Calculated properties

According to r2SCAN meta-GGA, ordered In<sub>0.5</sub>Ga<sub>0.5</sub>Sn<sub>2</sub> in Immm has an interband part of Im ε(ω) at a photon energy of 3 eV of 8.3 and an interband part of Im ε(ω) at a photon energy of 5 eV of 1.9.